Simulation summary

formula  space group  theory  remark  enthalpy of mixing ΔH_mix from the P42/mnm end members SnO₂ and TiO₂ [meV per atom]
TiSn₃O₈ (titanium tin oxide)  Immm  r2SCAN0  doubtful: it includes the strain energy of another functional's geometry  23.75